Simulation summary

GGA-PBEsol run on Ti3C2 (R-3c) finished: density of states within about 0.2 eV of the Fermi level = 0.636 states/eV per atom
GGA-PBEsol run on Zr₃TaC₂N₂ (R3̄m, #166), (0001) in-plane biaxial strain of +3%, no out-of-plane cell relaxation finished: lowest optical phonon at the zone centre (negative if imaginary) = 103.4 cm⁻¹